DFT results

HSE06-D3(BJ)//r2SCAN+rVV10 run on β-Si3N4(0001) surface with 6.0 NH2/nm² and 6.0 NH/nm², reaction Al-N-H* + AlCl3 → Al-N-AlCl2* + HCl (next cycle's ligand exchange; following N-H* + AlMe3 → N-AlMe2* + CH4 and then N-AlMe2* + NH3 → N-AlMe(NH2)* + CH4 and then N-AlMe(NH2)* + NH3 → N-Al(NH2)2* + CH4; the grafted Al is bonded to one N and two NH2 of the surface), 1.50 nm² cell finished: calculated gap of the thin slab with its surface states (before the step) = 4.17 eV, highest occupied level of the slab (before the step, relative to vacuum) = -5.02 eV, lowest unoccupied level of the slab (before the step, relative to vacuum) = -0.85 eV, calculated gap of the thin slab with its surface states (after the step, with any gaseous product gone) = 4.50 eV, highest occupied level of the slab (after the step, with any gaseous product gone, relative to vacuum) = -6.20 eV, lowest unoccupied level of the slab (after the step, with any gaseous product gone, relative to vacuum) = -1.70 eV
HSE06-D3(BJ)//r2SCAN+rVV10 run on Si(100)-(2×1), with one H on each dimer atom, reaction Si-H* + Mg(EtCp)2 → Si-Mg(EtCp)* + EtCpH (ligand exchange on a hydrogen-ended surface), 1.18 nm² cell (remark: its k-points omit Γ, so the gap may be too wide) finished: calculated gap of the thin slab with its surface states (before the step) = 2.12 eV, highest occupied level of the slab (before the step, relative to vacuum) = -5.50 eV, lowest unoccupied level of the slab (before the step, relative to vacuum) = -3.38 eV, calculated gap of the thin slab with its surface states (at the transition state) = 2.10 eV, calculated gap of the thin slab with its surface states (after the step, with any gaseous product gone) = 2.13 eV, highest occupied level of the slab (after the step, with any gaseous product gone, relative to vacuum) = -5.16 eV
HSE06-D3(BJ)//r2SCAN+rVV10 run on Si0.5Ge0.5(100)-(2×1), with one H on each dimer atom, etch step (*GeH)(*Si)2Si(OH) + H2O(g) + H2O(g) → (*Si)2Si(OH)2 + *GeH2 + H2O(g) (H2O breaking the Si-Ge dimer bond, with a second H2O as the proton's relay), at the Si that starts bonded to O at 1.66, Si at 2.35, Si at 2.36 and Ge at 2.47 Å, whose 2.47 Å bond breaks, 1.22 nm² cell (remark: its k-points omit Γ, so the gap may be too wide; one random arrangement of the alloy; the saddle may be that of another motion) finished: calculated gap of the thin slab with its surface states (at the transition state) = 2.01 eV
HSE06-D3(BJ)//r2SCAN+rVV10 run on (110) surface of germanium with every outermost atom terminated by a single hydrogen atom, etch step (*Ge)(*GeH)2Ge(OCH3) + HF(g) → (*Ge)(*GeH)GeF(OCH3) + *GeH2 (HF breaking the Ge-Ge chain bond), 1.36 nm² cell (remark: its k-points omit Γ, so the gap may be too wide) finished: calculated gap of the thin slab with its surface states (before the step) = 2.48 eV, highest occupied level of the slab (before the step, relative to vacuum) = -5.02 eV, lowest unoccupied level of the slab (before the step, relative to vacuum) = -2.54 eV, calculated gap of the thin slab with its surface states (at the transition state) = 2.08 eV, calculated gap of the thin slab with its surface states (with the products adsorbed) = 2.41 eV
HSE06-D3(BJ)//r2SCAN+rVV10 run on α-cristobalite SiO2(101) surface with 4.9 single silanol groups/nm², reaction O-AlMeCl* + N2O → O-AlCl(OMe)* + N2 (oxidant's insertion; following O-H* + AlMe2Cl → O-AlMeCl* + CH4; the grafted Al is bonded to one O and one OH of the surface), 1.63 nm² cell finished: calculated gap of the thin slab with its surface states (before the step) = 6.39 eV, highest occupied level of the slab (before the step, relative to vacuum) = -7.99 eV, lowest unoccupied level of the slab (before the step, relative to vacuum) = -1.60 eV, calculated gap of the thin slab with its surface states (at the transition state) = 3.73 eV, calculated gap of the thin slab with its surface states (after the step, with any gaseous product gone) = 6.73 eV, highest occupied level of the slab (after the step, with any gaseous product gone, relative to vacuum) = -8.26 eV